Calculated properties

At the HSE level, the (010) surface of AgPd5 (Cmmm, orthorhombic) (t_film = 11.7 Å) shows a N(E) within ~0.2 eV of EF of 0.876 states/eV per atom.

According to OFR2, BaRh2Sb (R-3m) has a N(E) within ~0.2 eV of EF of 0.434 states/eV per atom and a ⟨vF⟩ of 4.039 10⁵ m/s.

According to r²SCAN, the (11-20) surface of Cu6NiCo (P3m1, trigonal) (t_film = 5.0 Å) has a N(E) within ~0.2 eV of EF of 0.519 states/eV per atom, a spin polarization around the Fermi energy of -29.89 % and a highest spin magnetic moment among all atomic sites of 2.089 μ_B.

At the LDA level, Ti2PS2 (R-3m, rhombohedral) shows a N(E) within ~0.2 eV of EF of 0.486 states/eV per atom.

At the HSE level, the (110) surface of Co3Ti2Y (P4/mmm, tetragonal) (t_film = 6.3 Å) (remark: doubtful) shows a N(E) within ~0.2 eV of EF of 0.678 states/eV per atom.

According to HSEsol, the (311) surface of L12 AgPt3 (t_film = 7.1 Å) (remark: doubtful) has a N(E) within ~0.2 eV of EF of 0.720 states/eV per atom.

According to GGA-PBEsol, the (110) surface of GaCuAuSc (F-43m, cubic) (t_film = 6.7 Å) has a N(E) within ~0.2 eV of EF of 0.505 states/eV per atom.

According to GGA-PBEsol, a (001) film of Co2Ni (about 10 Å thick ({100} on the underlying cubic axes), with Rh for the outermost Co) (remark: doubtful) has a N(E) within ~0.2 eV of EF of 1.180 states/eV per atom and a spin polarization around the Fermi energy of -58.31 %.